Computed values

Calculations on the aqueous equilibrium [Au(C6H5N3)(H2O)3]³⁺ ⇌ [Au(C6H5N3)(OH)(H2O)2]²⁺ + H⁺ (ligand, in any protonation state: benzotriazole) with DLPNO-CCSD(T)/CBS//B3LYP-D4 plus ωB97M-V/SMD solvation with no outer waters and a literature proton hydration energy (remark: the same calculation in ωB97M-V/SMD missed its lab check; the method's mean absolute error on like measurements is 4.4 log units) yield an acid ionization constant (pK_a) at 25 °C of -19.6.
With ωB97X-D3(BJ), we obtain for the gas-phase reaction MoCp2 + cyclo[NHSiH2NHSiH2] → MoH(cyclo[NSiH2NHSiH2])Cp2 (second reactant: a molecular model of a silazane ring of two Si; surface modeled: silicon nitride) a partial charge on the product's molybdenum atom (Hirshfeld scheme) of 0.50 e.
Calculations on an ordered monolayer of the silanetriol C4H12O3Si (O-H* + R-Si(OH)3 → O-Si(OH)2R* + H2O, R = butyl) on Si(111), with one OH on each top Si atom with r2SCAN+rVV10 on rev-vdW-DF2 geometries (remark: not checked against measurements; the silanes aren't cross-linked; a small difference, which magnifies errors) yield a grafting energy per additional molecule between grafting densities of 3.13 and 3.91 nm⁻² (negative = favourable) of -1.0 eV.
Calculations on the Mg-H pair (Mg_Al–H_i) in aluminium nitride (charge -1, spin 1/2, about Cs symmetry, nucleus: Mg with 4 N at 2.02 to 2.05 Å, part of the defect, 2.32 Å from the atom with the most spin) with DFT-HSE06 (remark: this charge is never the stable one) yield a C_Q(²⁵Mg) of 2.31 MHz, an asymmetry parameter η of 0.41, a Voronoi spin population of the atom of -0.002 electrons and a p-projected spin magnetization within the atom's PAW sphere of -0.001 electrons.
Calculations on the reaction MoF6* + Si* → MoF5* + SiF* on Mo/Si-terminated tetragonal MoSi2(110) with r2SCAN+rVV10//rev-vdW-DF2 (remark: this method puts whole depositions too far uphill) yield a surface reaction energy ΔE, each adsorbate in its own cell of -1.74 eV.
Calculations on a free-standing (001) film of 6 cation layers cut from antipolar orthorhombic (Pbca) ZrO2 (indexed on a 10.1 × 5.3 × 5.1 Å cell, bare) with one-shot HSE06 on r2SCAN+rVV10 orbitals and geometries (remark: not checked against measurements; it may have no barrier to the lower form; only metastable) yield a surface formation energy (mean of both faces) of 1.67 J/m^2 and an excess energy over the monoclinic bulk crystal (space group P21/c) of 515.3 meV per cation.
Calculations on the gas-phase reaction HfCp2Cl2 + Si(OSiH3)3 → HfCp2Cl + SiCl(OSiH3)3 (second reactant: a molecular model of an E′ centre, which is a threefold Si with an unpaired electron; surface modeled: silica) with ωB97M-V//ωB97X-D3(BJ) (remark: not checked against measurements; strong spin-orbit coupling is left out) yield an enthalpy of reaction at 298 K of -54.4 kJ/mol, a Gibbs free energy of reaction at 100 °C and 1 bar of -54.5 kJ/mol, a Gibbs free energy of reaction at 200 °C and 1 bar of -54.4 kJ/mol, a Gibbs free energy of reaction at 300 °C and 1 bar of -54.3 kJ/mol and a Gibbs free energy of reaction at 400 °C and 1 bar of -54.1 kJ/mol.
Calculations on an O atom (bonded to 3 Ga at 1.83 to 1.87 Å) in amorphous Ga2O3 (a-Ga2O3) (pristine, quenched model 5) with DFT-r2SCAN (remark: such values missed their lab check; a learned potential made the glass) yield a ¹⁷O C_Q of 6.39 MHz and an electric field gradient asymmetry parameter of 0.51.
Calculations on the aqueous oxidation of the Si-As bond of SiH2(OH)-AsH2 (a cluster model of arsenic-doped silicon) by H2O2 with F⁻ (extra explicit H2O: 3, etchant: 1 M and preassociated, oxidation: multistep) with ωB97M-V/SMD//B3LYP-D4 (remark: this method missed its lab check) yield an E_el(reactant complex) − E_el(separated reactants) of -41.2 kJ/mol, an electronic energy of transition state 1 (silicon–fluorine bond formation) referenced to the infinitely separated reactants of -10.6 kJ/mol, a ΔE_elec of the first intermediate (adduct) vs. separated reactants of -30.2 kJ/mol, an electronic energy of the second transition state (Si–As bond breaking) with respect to the isolated reactants of -29.2 kJ/mol, an electronic energy of IM2 (bond cleaved, new group attached to the centre) with respect to the isolated reactants of -33.3 kJ/mol and an electronic energy of the third transition state relative to the separated reactants (As-O forms, O-O breaks and 2 H transfers) of 33.2 kJ/mol.
With PBEsol ΔSCF on r2SCAN+rVV10 geometries, we obtain for an O atom (bonded to 3 Ta of the surface; one of 4 alike) of reacted RuO4 (split into Ru (on Ta) and 4 × O (on Ta)) on bare θ-TaN(0001), ending in Ta (coverage 1.12 per nm²) (remark: not checked against measurements; the surface is metastable, as it has a lower form; other products may be lower) an O 1s binding energy shift relative to O bonded to Ru in gas-phase RuO4 (work function of the adsorbate-free surface added) of -3.54 eV.
With optB88-vdW//rev-vdW-DF2, we obtain for CH3OH* → CH3* + OH* on the Ru(10-15) surface with 1.8 (EtCp) nm⁻² preadsorbed (1.69 nm² surface supercell) (remark: not checked against measurements) a surface reaction energy ΔE, each adsorbate in its own cell of -1.32 eV.
With r2SCAN with HSE06 band edges, we obtain for Gd on Zn's site in zinc-blende ZnS (F-43m) (in the growth that favours it most, with chemical potentials relative to the elements of -3 eV for Gd and 0 eV for Zn) (remark: the guest's 4f shell is frozen; not checked against measurements) an E_form at the VBM (q = +1) of -0.39 eV, an E_form at the VBM (q = -1) of 6.44 eV and a formation energy for E_F in the middle of the band gap of 1.30 eV.
Calculations on the reaction Sb(CH3)3(g) → Sb(CH3)2* + CH3* (dissociative adsorption; Sb(CH3)2 goes to the P atom and CH3 to the In atom) at two bonded surface atoms (bare In and bare P) on bare InP (110) surface (1.47 nm² surface cell) with HSE06-D3(BJ)//r2SCAN+rVV10 (remark: its k-points omit Γ, so the gap may be too wide) yield a calculated energy gap of the unreacted thin slab including surface states of 2.37 eV, a vacuum-referenced highest occupied level of the unreacted slab of -5.83 eV, a slab LUMO energy relative to vacuum before the reaction step of -3.46 eV, a calculated thin-slab E_g at the TS including surface states of 1.87 eV and a calculated thin-slab band gap including surface states with the products adsorbed of 2.39 eV.
Calculations on Ga on Ge's site next to Si on Ge's site in rutile GeO2 (P42/mnm) (in its lowest form at each charge) with HSEsol (remark: one charge would lose its carrier to a band; not checked against measurements) yield a charge-state transition level (+1/0) referenced to the VBM of -0.07 eV, a dε(+1/0)/dP, referenced to the VBM of -8 meV/GPa and a d(E_C − E_T)/dp, +1/0 level of 60 meV/GPa.
With DFT-HSE06, we obtain for the Mg-Sn pair (Mg_C–Sn_C) in cubic diamond (carbon) (charge +2, spin 1, about C3v symmetry, nucleus: C with 4 C at 1.51 to 1.56 Å, 1.51 Å from the atom with the most spin, mean of 6 alike) (remark: probably depends on the cell's size) a carbon-13 contact hyperfine coupling of -4.13 MHz, an axial component b of the carbon-13 hyperfine tensor (A∥ = a + 2b) of 1.15 MHz, a Voronoi spin population of the atom of 0.011 electrons, a N_s↑ − N_s↓ in the atom's PAW sphere of -0.001 electrons and a p-projected spin magnetization within the atom's PAW sphere of 0.007 electrons.
Calculations on interstitial H near Si3N4 on polar GaN faces (interface 1: Ga-polar GaN (0001) vs. amorphous Si3N4, site 1.0 Å inside the Si3N4, bonded to 1 N when charged +1, to 1 Si when charged -1, Fermi level at the GaN valence-band top, with respect to H2 molecules) with DFT-r2SCAN (remark: one site in one model; the defect moves or rebonds away from this site; not checked against measurements) yield a formation energy of the defect with charge q = 0 of 1.69 eV and a formation energy of the defect with charge q = -1 of 2.44 eV.
With optB86b-vdW on r2SCAN geometries, we obtain for Pd on the N site (Pd_N) in hexagonal Ta5N6 (P6_3/mcm, hexagonal) (remark: not checked against measurements) a defect formation energy of dissolved Pd, chemical potentials set by bulk Pd and N2 of 3.72 eV.
With HSE06 on r2SCAN+rVV10 geometries, we obtain for antipolar orthorhombic Pbca HfO2 with cation fractions of 6.25% yttrium and 6.25% niobium (in-plane cell vectors of the polar phase's (001) plane scaled by +2% biaxial strain, own orientation of lowest energy, one special quasi-random Hf28Y2Nb2O64 cell) (remark: not checked against measurements) a total energy relative to the ferroelectric orthorhombic (Pca2_1) film of -9.7 meV per formula unit.
With HSE06 ΔSCF on r2SCAN geometries, we obtain for a metal with a share of the trapped electrons at interstitial H (charge -1; with two electrons trapped on metals) in InGaZnO4 (amorphous, low density, 4.75 g/cm³) (remark: not checked against measurements; a learned potential made the glass; without the cell's charged background, about 0.2 eV higher per unit of positive charge; some sites may ionize in a larger cell; some sites include a lasting rearrangement of the glass; most sites are probably less stable than at charge +1) a mean shift in In 3d core-electron binding energy (ΔCEBE) across 33 sites where the atom is indium, measured from that element's average in the defect-free film of -0.67 eV, a lowest shift in In 3d core-electron binding energy (ΔCEBE) among 33 indium sites, measured from the indium mean in the defect-free film of -1.74 eV, an E_b(In 3d, highest of 33 In sites) − E_b(In 3d, defect-free film mean) of -0.02 eV and an In 3d BE shift vs. the defect-free film's In mean (average of the 18 sites with 3 O as bonded neighbors) of -0.64 eV.
With rev-vdW-DF2//r2SCAN+rVV10, we obtain for the reaction O-H* + SiMe2(OMe)2 → O-SiMe2(OMe)* + MeOH (first ligand exchange) on hydroxylated α-Al2O3(0001) with 15.3 bridging OH per nm² (1.37 nm² surface cell) (remark: r2SCAN+rVV10 missed its lab check on barriers; a higher saddle may lie on the way) an activation energy from the adsorbed state of 1.24 eV, an E_TS relative to the separated reactants of 0.48 eV, a reverse barrier from the adsorbed products of 1.24 eV and an overall energy barrier including desorption (largest rise from any state to a subsequent one) of 1.24 eV.
Calculations on an O atom (bonded to 1 In and 3 Zn; 3.14 Å from the defect) at an O vacancy holding one H (charge -1; as H on metal; the missing O was bonded to 1 In and 3 Zn; nearest metals In at 1.7 Å, Zn at 1.9 Å, Zn at 2.0 Å, Zn at 2.2 Å and Zn at 3.1 Å) in a-In-Zn-O (cation ratio In:Zn = 1:3) with HSE06 on r2SCAN geometries (remark: such values missed their lab check; a learned potential made the glass; it may ionize in a larger cell; metals trap two of the electrons, and in HSE06 such forms are almost never as stable as charge +1) yield a ¹⁷O C_Q of -2.67 MHz.
With DFT-r2SCAN, we obtain for an In atom (neighbours O at 2.13, 2.13, 2.16, 2.16, 2.29 and 2.43 Å; nearest metal Ga at 3.02 Å; 3.85 Å from the defect) at an O vacancy (charge +1; the missing O was bonded to 2 In and 1 Ga; nearest metals In at 2.0 Å, Ga at 2.0 Å, In at 2.0 Å, In at 3.5 Å and In at 3.9 Å) in a-In-Ga-O (cation ratio In:Ga = 2:1) (remark: not checked against measurements; a learned potential made the glass; the structure isn't a minimum in HSE06; it may ionize in a larger cell; this method's Ga and In couplings were 30 to 70% too small in two measured radicals; the isotropic part lacks core polarization; this form is never the stable one in HSE06) a Fermi contact term for ¹¹⁵In of 125 MHz, a weakest principal hyperfine coupling to the indium-115 nucleus of 124 MHz, a ¹¹⁵In hyperfine interaction along the principal axis of second-strongest coupling of 125 MHz and a largest-magnitude principal value of the ¹¹⁵In hyperfine tensor of 126 MHz.
With DFT-r2SCAN, we obtain for an Ni atom dissolved interstitially in amorphous SiBCN with 8% H content (q = +2, midgap Fermi level, mean over the most stable site in each supercell) (remark: not checked against measurements; the glass is a bond-switching model; the guest binds to a flaw of the glass in some cells; an electronic state is unsure; the glass settled further in some cells) a dissolution energy relative to bulk Ni of 1.10 eV and a solution energy relative to a free nickel atom of -3.49 eV.
Calculations on Ir on Cd's site in wurtzite CdS (P63mc) with DD-RSH-CAM yield a nearest-neighbour distance d_NN of Ir (neighbour: S), charge +3 of 2.20 Å, an Ir off-site displacement, q = +3 of 0.02 Å, a nearest-neighbour distance d_NN of Ir (neighbour: S), charge +2 of 2.24 Å, an Ir off-site displacement, q = +2 of 0.10 Å, a nearest-neighbour distance d_NN of Ir (neighbour: S), charge 0 of 2.40 Å and an Ir off-site displacement, q = 0 of 0.02 Å.